Computed values

1. SrGe2 (P-3m1): PBEsol phonon-limited resistivity along the most conductive direction at 300 K 37.14 uOhm cm, resistivity anisotropy ρ_max/ρ_min 2.75, phonon contribution to the electrical resistivity at 77 K (Ziman formula) 8.40 uOhm cm, temperature coefficient of the phonon-limited resistivity at 300 K 0.36 % per K, Drude scattering time τ at 300 K 22.6 fs, ħω_p (PBEsol) 2.14 eV
2. BaHgO2 (Pnnm): HSE06 calculated minimum vertical gap between the valence and conduction bands 4.36 eV, calculated energy gap including spin-orbit interaction 3.95 eV
3. Br2IrO (Immm): vdW-DF3-opt2 cell volume per atom 20.7 Å³/atom
4. PdSb5 (P-3m1): isotropic Eliashberg theory in PBEsol superconducting transition temperature from isotropic Eliashberg theory 5.4 K